Calculated properties

Rb2TeBr3Cl3 (Fmm2) | MACE-MPA-0 (machine-learned potential) (remark: doubtful: the cell and its end members may not have kept one structure) | mixing enthalpy with respect to Fm$\bar{3}$m Rb$_2$TeCl$_6$ and Fm$\bar{3}$m Rb$_2$TeBr$_6$ 2.573 meV/atom